First-principles data

Al₄As₄CaS (space group Pmn2₁, #31) by r²SCAN -> net magnetic moment μ 0.0 μ_B/atom
anti-bixbyite Be₃P₂ by r²SCANh -> computed minimum direct band gap 1.64 eV, density 2.24 g/cm3, energy above the convex hull of competing phases 29 meV atom⁻¹ [observed: density = 2.25 g/cm³ (α)]
Na3PbSe (space group R-3m) by HSE06 with spin-orbit coupling -> difference between the direct and fundamental band gaps (HSE06+SOC) 0.00 eV, spin–orbit lowering of the HSE06 gap Eg -0.47 eV, band gap calculated using HSE06 without spin–orbit coupling 0.00 eV
Co₆PdPt (space group Fm-3m, #225), double counting: fixed, bands: r2scan, kelvin: 600 by r²SCAN+DMFT at 600 K with a fixed double counting -> relative DMFT spectral weight of the magnetic ions at the poorer gap edge (taken as 0 for no gap or a gap set by a wide band) 0.00 %
FeSeF7 (space group P-3m1) by r²SCAN+U+rVV10 -> atomic volume 15 Å³/atom
Mg3RuO5 (space group P-1) by r²SCAN -> density 4.47 g/cm3, energy above the convex hull of competing phases 52 meV atom⁻¹, cohesive energy per atom 5.18 eV atom⁻¹
GdHfLiO₄ (space group P4₁22, #91) by r²SCAN -> net magnetic moment μ 0.0 μ_B/atom
Bi₂O₃ (space group Pnma, #62) by r²SCAN -> ΔEf -1.2 eV atom⁻¹ [observed: Bi2O3 (P21/c): formation enthalpy = -577 kJ/mol (298 K)]